Computed values

| Compound | Space group | Theory | Result |
|---|---|---|---|
| Hf$_{3}$Tc$_{2}$In | P4/mmm, no. 123 | r2SCAN | mean imaginary dielectric constant ε₂ due to interband transitions at wavelengths of 800 to 2500 nm 18 |
| BaAu$_{3}$Sn$_{4}$ | P4/mmm, no. 123 | r2SCAN | plasma energy ħω_p 4.82 eV; RMS Fermi velocity 8.20 ×10⁵ m/s; ρ$_{0}$ × λ 19.2 ×10⁻¹⁶ Ω m²; ω$_{p}$,min 2.45 eV; maximum plasma frequency 5.65 eV; product of resistivity and electron mean free path along the most favourable axis 14.4 ×10⁻¹⁶ Ω m² |
| C10H18Cu2N4O10 | P-1 | r2SCAN+rVV10 | elastic stiffness C45 -2.5 GPa; elastic stiffness C46 -3.6 GPa; elastic stiffness C56 2.5 GPa |
| Cs2H2Po | C2/c | r2SCAN+rVV10 | hole mass 16° off the a-axis 2.5 m_0; hole effective mass along the b axis 3.1 m_0; m* of holes at 16° from the normal to (001) 3.4 m_0 |